DFT results

crystal; case; functional; remark; mean bond distance of the stretching bonds [angstrom]
α-cristobalite SiO2(101) with a single-silanol density of 4.9 nm⁻²; "band of the O-H stretch of OH bonded to Si (the higher in wavenumber of 2 such; one mode per cell) at the reacting site after the step O-SiMe3* + Si2Cl6 → O-Si(SiCl3)Cl2* + SiMe3Cl (earlier: SiMe3(NMe2) binds at O-H and loses NMe2 as HNMe2; SiCl3 = trichlorosilyl), 1.6 nm² cell"; DFT (PBEsol); the product may have lower forms; 0.974